{"compound": "cubic spinel zinc thioaluminate", "method": "the study of doping limits (r2SCAN, against HSE06's band edges)", "E_pin(p-type) − E_VBM [eV]": 1.08, "n-type pinning energy below the CBM [eV]": 0.35}
{"compound": "ZnCd2Mg2Li5Te5Br5", "space_group": "Pmn21", "system": "(010) slab", "method": "r2SCAN", "surface energy per unit area [J m⁻²]": 0.2}
{"compound": "indium bismuthide (InBi)", "space_group": "Cmcm", "method": "r2SCAN+rVV10", "magnetic moment [μ_B/atom]": 0.0}
{"compound": "lithium metaarsenate (LiAsO3)", "space_group": "C2/m", "system": "(100) slab", "method": "PBEsol", "VBM depth below vacuum [eV]": 7.3}